DFT results

CrTa2O6 in P42/mnm, (100) surface, ending in 3 O over CrTa2, from the bulk band edges by r2SCAN meta-GGA => E_vac − E_CBM 4.7 eV
tetragonal ordered BeTe₀.₇₅Se₀.₂₅(0 0 1) slab in P4̄m2, terminated by a half-occupied layer of Be, with Se beneath, from the bulk band edges by HSE06 hybrid DFT => E_vac − E_CBM 3.0 eV
trigonal barium nickel tantalate (Ba₃NiTa₂O₉) in P3̄m1, (011̄2) surface plane, terminated by a half-occupied layer of O, with Ba beneath, from the bulk band edges by HSE06 hybrid DFT => E_vac − E_CBM 1.5 eV
rhombohedral Lu₃AlO₆(213̄4) slab in R3̄, LuO-terminated, with LuO₂ beneath, from the bulk band edges by HSE06 hybrid DFT => E_vac − E_CBM 0.2 eV
tetragonal Mg₂B₂₄C(1 1 0) slab in P4̄n2, B-terminated, with Mg beneath, from the bulk band edges by HSE06 hybrid DFT => E_vac − E_CBM 1.5 eV
orthorhombic Y₂HfO₅(1 1 0) slab in Cmcm, terminated by 2 O, with O beneath, from the bulk band edges by r2SCAN meta-GGA => E_vac − E_CBM 1.4 eV
orthorhombic ordered Mg₀.₅Zn₀.₅Se(1 0 0) slab in Pmn2₁, MgZnSe₂-terminated, with MgZnSe₂ beneath, from the bulk band edges by HSE06 hybrid DFT => E_vac − E_CBM 3.5 eV
AgCrP2S6 in P2/c, (100) surface, ending in S over 2 S, from the bulk band edges by HSE06 hybrid DFT => E_vac − E_CBM 4.3 eV
kukharenkoite-(La) (Ba₂La(CO₃)₃F), (0 0 1) surface plane, BaF-terminated, with 2 O beneath, from the bulk band edges by r2SCAN meta-GGA => E_vac − E_CBM 0.0 eV
orthorhombic potassium pentachlorooxomolybdate(V) (K₂MoOCl₅) in Pnma, (0 1 1) surface plane, KCl-terminated, with Cl and OCl beneath, from the bulk band edges by HSE06 hybrid DFT => E_vac − E_CBM 3.9 eV
La2SiO5 in P21/c, (100) surface, ending in O over La, from the bulk band edges by r2SCAN meta-GGA => E_vac − E_CBM 0.2 eV
ζ-diniobium pentoxide(1 1 1) slab, O-terminated, with O and O beneath, from the bulk band edges by r2SCAN meta-GGA => E_vac − E_CBM 4.5 eV; vs experiment: Nb2O5 (phase not stated): electron affinity = 4.25 eV
C14H14Cl2N4Pb in P2/c, (102) surface, ending in H over H and CH2Cl, from the bulk band edges by HSE06 hybrid DFT => E_vac − E_CBM 3.2 eV
CaH4As2O8 in P-1, (1-10) surface, ending in H over O, from the bulk band edges by HSE06 hybrid DFT => E_vac − E_CBM 2.5 eV
half-Heusler TiRhSb(1 1 0) slab, TiRhSb-terminated, with TiRhSb beneath, from the bulk band edges by r2SCAN meta-GGA => E_vac − E_CBM 3.5 eV
NaHgPO4 in Cmcm, (100) surface, ending in O over NaHgPO2, from the bulk band edges by HSE06 hybrid DFT => E_vac − E_CBM 4.4 eV
monoclinic Ba₃Ga₁₀GeO₂₀(1 0 0) slab in C2/m, terminated by 2 O, with Ba beneath, from the bulk band edges by HSE06 hybrid DFT => E_vac − E_CBM 1.8 eV
monoclinic BaZrSiO₅(1 3 0) slab in C2/c, terminated by 2 O, with O beneath, from the bulk band edges by HSE06 hybrid DFT => E_vac − E_CBM 1.6 eV
rhombohedral magnesium thioaluminate (MgAl₂S₄) in R3̄m, (0001) surface plane, S-terminated, with Al beneath, from the bulk band edges by r2SCAN+rVV10 => E_vac − E_CBM 3.1 eV
barite-type plumbous sulfate(1 0 1) slab, Pb-terminated, with 2 O beneath, from the bulk band edges by HSE06 hybrid DFT => E_vac − E_CBM 1.7 eV
orthorhombic ordered Sn₀.₈₇₅Ge₀.₁₂₅O₂(0 1 0) slab in Immm, terminated by 4 O, with Sn₇GeO₈ beneath, from the bulk band edges by HSE06 hybrid DFT => E_vac − E_CBM 6.1 eV
orthorhombic Ce₂NCl₃(0 1 1) slab in Ibam, Ce-terminated, with Cl beneath, from the bulk band edges by HSE06 hybrid DFT => E_vac − E_CBM 1.0 eV
monoclinic Bi₃SbSe₃(1 0 1̄) slab in P2₁/m, Bi-terminated, with Sb beneath, from the bulk band edges by r2SCAN+rVV10 => E_vac − E_CBM 4.4 eV
cubic LiEu₂(CN₂)Br₃(1 0 0) slab in Fd3̄m, terminated by a half-occupied layer of Br, with Br beneath, from the bulk band edges by HSE06 hybrid DFT => E_vac − E_CBM 2.0 eV
monoclinic ordered Ge₀.₃₁₂₅Si₀.₆₈₇₅(0 0 1) slab in Cm, Si-terminated, with Si, Ge, Si, Si, Si, Si, Si and Si beneath, from the bulk band edges by r2SCAN meta-GGA => E_vac − E_CBM 4.1 eV
BaAu2O4 in I41/a, (001) surface, ending in half a plane of Au over 2 O, from the bulk band edges by HSE06 hybrid DFT => E_vac − E_CBM 3.4 eV
monoclinic Y₄N₂Te₂Se(0 0 1) slab in C2/m, Te-terminated, with Y beneath, from the bulk band edges by r2SCAN meta-GGA => E_vac − E_CBM 4.8 eV
tetragonal RbSn₂Br₅(0 0 1) slab in I4/mcm, terminated by a half-occupied layer of Sn₂Br, with 2 Br beneath, from the bulk band edges by HSE06 hybrid DFT => E_vac − E_CBM 3.3 eV
cubic rubidium closo-dodecaborate (Rb₂B₁₂H₁₂) in Fm3̄, (1 1 1) surface plane, terminated by 3 H, with Rb beneath, from the bulk band edges by r2SCAN meta-GGA => E_vac − E_CBM 0.9 eV
orthorhombic elemental boron (B) in Pnnm, (0 1 0) surface plane, terminated by B (out of 3 B), with 2 B (out of 3 B), 2 B, 2 B, 2 B, 2 B, 3 B, 3 B and 2 B beneath, from the bulk band edges by HSE06 hybrid DFT => E_vac − E_CBM 4.1 eV
orthorhombic SrLaCuSe₃(0 0 1) slab in Cmcm, terminated by a half-occupied layer of SrCuSe, with Se beneath, from the bulk band edges by HSE06 hybrid DFT => E_vac − E_CBM 3.6 eV
monoclinic RhSnS(0 0 1) slab in P2₁/c, Sn-terminated, with RhS beneath, from the bulk band edges by r2SCAN meta-GGA => E_vac − E_CBM 4.5 eV